Calculated properties

1. alpha′-InAg3, +1.12% shear strain between [001] and [110]: HISS density of states within about 0.2 eV of the Fermi level 0.233 states/eV per atom, mean Fermi velocity 14.91 10⁵ m/s, energy relative to the unstrained cell 0.390 meV/atom, shear stress 0.622 GPa